Simulation summary

formula, space group, case, theory, remark, result
Ge1 Hf1 Ir1 Li1, F4̄3m, -, r2SCAN meta-GGA, -, electron effective mass m* 0.41 m_0
ordered Ga₂Te₁.₅Se₁.₅, P1, under an applied pressure of 4 GPa, DFT (PBEsol), -, lowest optical-branch frequency at the BZ center (negative for an imaginary mode) 41.40 cm⁻¹
Ag2 Zn1, I4/mmm, "biaxial ε_∥ = +1.2%, (100) plane", HSE06 hybrid DFT, -, cell volume per atom 17 Å³/atom
RbLi2Sb, R3m, -, DFT (PBEsol), -, lowest optical-branch frequency at the BZ center (negative for an imaginary mode) 41.11 cm⁻¹; direction-averaged lattice contribution to the thermal conductivity at 300 K 1.640 W m-1 K-1; κ_L perpendicular to c at 300 K 1.915 W m-1 K-1; lattice contribution to the c-axis thermal conductivity at 300 K 1.090 W m-1 K-1; average lattice thermal conductivity of the isotopically pure crystal at 300 K 1.656 W m-1 K-1
Nb1 S2 Te2 W1, P6̄m2, -, r2SCAN+rVV10, without LO-TO splitting, maximum zone-center phonon frequency (no LO-TO splitting) 375 cm⁻¹
Ca3Al4Ga2, P-62m, -, HISS, -, calculated band gap E_g 0.0 eV
Cu1 Pd2 Zn1, Fm3̄m, "biaxial ε_∥ = -1.6%, (110) plane", CHGNet 0.3.0 (machine-learned potential), without LO-TO splitting, maximum zone-center phonon frequency (no LO-TO splitting) 169 cm⁻¹
Ga1 N3 Sc2, C2/m, -, r2SCAN meta-GGA, -, cell volume per atom 11 Å³/atom
AlGa3GeSb2Te, Cm, -, r2SCAN meta-GGA, -, cell volume per atom 28 Å³/atom
Co1 Ge4 Ir3, Pm, -, DFT-LDA, -, calculated band gap E_g 0.0 eV
Al2 Co3 Cu1, P4mm, "biaxial ε_∥ = +1.5%, (001) plane", optB88-vdW, -, cell volume per atom 12 Å³/atom
Cd1 Ge1 Se4 Zn1, I4̄, -, r2SCAN meta-GGA, -, lowest optical-branch frequency at the BZ center (negative for an imaginary mode) 63.59 cm⁻¹; direction-averaged optical dielectric constant 6.947; long-wavelength refractive index n_∞ averaged over polarisation directions 2.636
Al1 Ba1 Ge1 In2, Imm2, -, DFT (PBEsol), -, bulk modulus 48 GPa
Ga1 Ir1 Pd1 Zn1, F4̄3m, -, mBEEF, -, density of states within about 0.2 eV of the Fermi energy 0.370 states/eV per atom; average electron speed at the Fermi level 6.348 10⁵ m/s
Al2 N5 Sc2 Y1, R3m, "biaxial ε_∥ = -1.5%, (0001) plane", r2SCAN meta-GGA, without LO-TO splitting, maximum zone-center phonon frequency (no LO-TO splitting) 740 cm⁻¹
beryllium selenate (BeSeO₄), I4̄, -, HSE06 hybrid DFT, -, crystallographic density D_x 3.160 g/cm3; average distance from each atom to its closest neighbor 1.626 Å; cell length a 4.731 Å; lattice parameter c 7.138 Å; average distance from the Be site to its 4 nearest neighbors 1.625 Å